DFT results

Compound	Symmetry	Functional	Work function [eV]
monoclinic Mg2PtSi2 (20-1)	C2/m	r²SCAN	3.5